crystal, space group, case, theory, result, experimental value
Ba2LaBiO6, C2/m, -4.5% uniaxial strain along [010], r2SCAN, E_strained − E_unstrained 15.22 meV atom⁻¹; σ_uniaxial (tensile > 0) -6.398 GPa, -
La2Pd2Sn, Immm, -, r²SCAN+rVV10+SOC, density of electronic states g(E) within roughly 0.2 eV on either side of the Fermi level 0.330 states/eV per atom, -
NbVO5, P4/nmm, -, r2SCAN, heat of formation -2.71 eV/atom, -
triclinic SnCdCu₂S₂TeSe, "P1, no. 1", -, PBEsol, bulk modulus B0 64 GPa, -
tetragonal Co₂YP₂, "I4/mmm, no. 139", "under biaxial strain of -2.4% in the (100) plane, other dimensions fixed", SevenNet-l3i5 (machine-learned potential), frequency of the lowest Γ-point optical mode (negative values denote imaginary frequencies) 168.6 1/cm, -
Cs2KRbSe2, P-4m2, -, HSE03+SOC, conduction-band effective mass 0.34 m_e, -
orthorhombic Zn₃Co₆SiGe₂, "Cmmm, no. 65", -, HISS, calculated electronic band gap 0.00 eV, -
tetragonal PdNbHf, "P4/nmm, no. 129", -, mBEEF, heat of formation -0.49 eV/atom, -
tetragonal WZr₄, "I4/m, no. 87", using the Ta₄W cell parameters, r²SCAN+SOC, density of electronic states g(E) within roughly 0.2 eV on either side of the Fermi level 1.038 states/eV per atom, -
Li3AgBr2, I4/mmm, -, PBEsol, conduction-band effective mass 0.08 m_e, -
trigonal Zn₂CdS₂Se, "P3m1, no. 156", -, r²SCAN+D3(BJ), calculated electronic band gap 1.68 eV, -
orthorhombic Ni₃Pd₂CrP₃, "Amm2, no. 38", -, PBEsol+SOC, density of electronic states g(E) within roughly 0.4 eV on either side of the Fermi level 0.484 states/eV per atom; highest spin moment of any atom 1.891 μ_B; highest atom-resolved orbital moment mL in absolute value 0.012 μ_B, -
tetragonal BeCN₂, "I-4m2, no. 119", external pressure of 5 GPa, r2SCAN, calculated electronic band gap 4.00 eV, -
rhombohedral CsBrF₂, "R-3m, no. 166", -1.5% (0001) biaxial strain, PBEsol, calculated electronic band gap 3.07 eV, -
trigonal AlInN₂, "P3m1, no. 156", external pressure of 7.5 GPa, HSE06, calculated electronic band gap 2.31 eV, "Al0.5In0.5N (alloy, wurtzite, P63mc): optical gap 2.56 eV (film, sputtered on sapphire, degenerate n-type 10^20-10^21 cm-3, Burstein-Moss shifted)"
orthorhombic K₃Cs₂ClI₄, "Immm, no. 71", -, PBEsol, volume per atom 45.9 Å3/atom, -